## the reaction NH2* + O* → NH* + OH* on Si-terminated ZrSi2(021) (axes c < a < b)
rev-vdW-DF2 results
N-H bond length in the transition state (breaking bond): 1.50 Å
H-O bond length in the transition state (forming bond): 1.14 Å
ν_imag of the transition state (magnitude, slab frozen): 629 1/cm
net charge on the adsorbate at the saddle point (Bader partitioning): -2.13 e
zero-point energy correction to the forward activation energy: -0.13 eV

## decomposition of surface-bound NH3 to surface-bound NH2 and hydrogen adatom on Ir(100)
rev-vdW-DF2 results
N-H bond length in the transition state (breaking bond): 1.37 Å
ν_imag of the transition state (magnitude, slab frozen): 1116 1/cm
net charge on the adsorbate at the saddle point (Bader partitioning): 0.04 e
zero-point energy correction to the forward activation energy: -0.17 eV